Crystal  Space group  Case  Theory  CBM depth below vacuum [eV]
(001)-oriented KLiO surface  No. 64  t_film = 12.8 Å  DFT-PBEsol  2.12
Pb2CdSeTe2  P3m1  (11-20) surface, 4.4 Å film  DFT-PBEsol  3.82
Cs2CaClI3  Immm  (010) surface, 9.1 Å film  r2SCAN+D3(BJ)  1.33
(001)-oriented Na3Ca2BiO6 surface  No. 70  t_film = 5.0 Å  DFT-PBEsol  2.41
(001)-oriented BaAgI3 surface  No. 12  t_film = 15.2 Å  DFT-HSE06  2.24
(100)-oriented K2Sn3Te5 surface  No. 12  t_film = 13.6 Å  r2SCAN+SOC  3.44
TeSe2  -  S replacing Se (SSe) in a sheet, 1 out of 24  DFT-PBEsol  3.86
(001)-oriented MgS2 surface  No. 205  t_film = 6.1 Å  mTASK  1.96